Computed values

S incorporated on the O sublattice in sapphire (aluminum(III) oxide) (charge +4, S relaxed off the site, like an interstitial beside a vacancy) was studied in r2SCAN meta-GGA, where its S–Al distance for the 2nd nearest Al atom among the neighbors of S and of its initial site equals 2.36 Å, its k<sub>stretch</sub>(S–Al) for the 2nd nearest Al neighbouring S or its starting site equals 6.1 eV/Å², its d(S–Al) for the 3rd closest Al neighboring S or its starting site equals 2.92 Å, its S–Al stretching force constant for the 3rd nearest Al among the neighbors of S and of its initial site equals 1.3 eV/Å², its S–Al distance (4th nearest Al among the neighbors of S and of its original site) equals 3.29 Å and its k<sub>stretch</sub>(S–Al) for the 4th closest Al to S among those adjacent to it or to its initial site equals 0.9 eV/Å².
Within HSE06 hybrid DFT, Pt incorporated on the Zr sublattice in HfZrO<sub>4</sub> (hafnium zirconate) (Cmmm) (remark: spin-orbit coupling matters here, and is left out; less sure for a partly filled d or f shell; a charge may not be stable; the host's gap may be too narrow) is found to have a double donor level (2+/+) above E<sub>v</sub> of 0.28 eV, a double donor level (2+/+) below E<sub>c</sub> of 5.08 eV, an acceptor level (0/−) above E<sub>v</sub> of 3.34 eV, an acceptor level (0/−) below E<sub>c</sub> of 2.02 eV, a double acceptor level (−/2−) above E<sub>v</sub> of 3.49 eV and a double acceptor level (−/2−) below E<sub>c</sub> of 1.87 eV.
Within r2SCAN on HSE06 geometries, Lu incorporated on the Hf sublattice in orthorhombic HfO<sub>2</sub> (hafnium(IV) oxide) (Pca2<sub>1</sub>) (charge 0, spin 1/2, about C1 symmetry, nucleus: O with 3 Hf at 2.12 to 2.24 Å and 1 O at 2.34 Å, with the most spin) (remark: a lower, rearranged state exists; the defect's images may have set the spin's place; the electron may be partly the host's own) is found to have an eQV_zz/h at the ¹⁷O nucleus of -6.72 MHz and a spin-up minus spin-down electron count in the atom's Voronoi cell of 0.462 electrons.
A surface Si atom (bonded to F and Si, and to F and Cl of the adsorbate; 0.7 Å below the adsorbate-free surface's top heavy atom) beside reacted ClF3 (split into Cl (on Si) and 3 × F (on Si)) on (2×1)-reconstructed Si(100) surface with each dimer atom capped by one F (coverage 0.85 per nm²) was studied in PBEsol ΔSCF on r2SCAN+rVV10 geometries (remark: other products may be lower), where its Si 2p3/2 core-level binding energy (CLBE, from the surface's pre-adsorption vacuum level, aligned to one measured peak) equals 108.37 eV and its ΔBE(Si 2p3/2) vs. the substrate peak equals 2.74 eV.
Random vacancies on the Ni sublattice of cubic Ni<sub>3</sub>Al (trinickel aluminide) (Pm-3m) (12.0 per 100 lattice sites, or 16% of the Ni sites, begun with parallel moments, atoms at rest, averaged over directions) was studied in LDA + Kubo-Greenwood on PBEsol geometries (remark: spin-orbit coupling, which is left out, would probably raise it; any ferromagnetism of this host is weak, and may not be real; a cell changed shape, which a film might not allow), where its residual resistivity ρ_↑ of the spin channel parallel to the initial magnetic moments equals 130 micro-ohm cm and its single-spin-channel residual resistivity ρ<sub>0</sub> (spin antiparallel to the initial magnetisation) equals 130 micro-ohm cm.
Within ωB97M-V//ωB97X-D3(BJ), the gas-phase dissociation BMe2(Me-amd)⁺ → BMe2⁺ + Me-amd (Me-amd: N,N'-dimethylacetamidinato) (remark: not checked against measurements) is found to have a ΔE<sub>diss</sub>(0 K) of 3.35 eV.
Within rev-vdW-DF2, CH3CH2I adsorbed on Rh(111) precovered with 9.9 F per nm² (1.01 nm² cell) is found to have a minimum adsorbate–surface I–Rh distance of 2.69 Å, a C–H bond length in the adsorbate of 1.10 Å, a length of the C–C bond in the adsorbed state of 1.50 Å and a C–I bond length in the adsorbate of 2.24 Å.
A Ga atom (neighbours O at 1.87, 1.87 and 1.91 Å; H at 1.62 Å; nearest metal Ga at 2.98 Å; 1.62 Å from the defect) at an O vacancy holding one H (charge -1; as H on metal; the missing O was bonded to 3 Ga; nearest metals Ga at 1.8 Å, Ga at 1.8 Å, Ga at 2.6 Å, Ga at 3.4 Å and Ga at 3.5 Å) in amorphous indium gallium oxide with an atomic In:Ga ratio of 1:5 was studied in LAK on r2SCAN geometries (remark: such values missed their lab check; a learned potential made the glass; metals trap two of the electrons, and in HSE06 such forms are almost never as stable as charge +1; includes a lasting rearrangement of the glass), where its ⁷¹Ga quadrupolar coupling constant C_Q equals 9.6 MHz and its asymmetry η<sub>Q</sub> of the quadrupole coupling tensor equals 0.76.
a single H<sub>2</sub> molecule on freestanding single-layer 1H-MoS<sub>2</sub> with a V_MoS6 vacancy complex (one Mo and all six neighbouring S removed) (dissociated and chemisorbed) was studied in rev-vdW-DF2 on r2SCAN+rVV10 geometries (remark: one such state, which may not be the lowest), where its M<sub>tot</sub> (spin) equals 4 μ_B.
The complex formed by N incorporated on the O sublattice and Na at an interstitial site in alpha-quartz silicon(IV) oxide (in its lowest form at each charge) was studied in HSE06 hybrid DFT (remark: not checked against measurements), where its ΔV<sub>rel</sub> (q = +1, E<sub>F</sub> = E<sub>V</sub>) equals 17.1 Å^3 and its relaxation volume for q = +1, E<sub>F</sub> at the CBM equals 34.0 Å^3.
Within r2SCAN meta-GGA, an O atom (bonded to 3 In and 1 Zn; 2.52 Å from the defect) at an O vacancy (charge 0; the missing O was bonded to 3 In; nearest metals In at 1.8 Å, In at 1.9 Å, In at 2.2 Å, Zn at 3.4 Å and Zn at 3.5 Å) in amorphous indium zinc oxide with an atomic In:Zn ratio of 5:1 (remark: not checked against measurements; a learned potential made the glass; it may ionize in a larger cell; includes a lasting rearrangement of the glass; with the core hole its sign may differ) is found to have a ΔE<sub>B</sub>(O 1s, initial state) with respect to the pristine-film O average of 0.39 eV and an initial-state ΔBE(O 1s) vs. the same atom without the defect of 0.12 eV.
Within DD-PBE0 on HSE06 geometries, Br incorporated on the O sublattice in beta-gallium sesquioxide (charge +2, spin 1/2, on the O site with 3 Ga at a mean 1.91 Å, about C1 symmetry) (remark: this charge is never the stable one) is found to have a summed spin population Σρ(Br) of 0.24 electrons, a summed spin population Σρ(Ga) of 0.00 electrons and a summed spin population Σρ(O) of 0.76 electrons.